O vacancy near the Al2O3/As-terminated GaAs(001) interface, 1.8 Å into the amorphous Al2O3 from interface 1, the upper As-terminated (001) face of GaAs against Al2O3 | HSE06 (remark: one site in one model; shallow levels aren't counted) | defect charge q stable over the whole GaAs bandgap: 0.00 e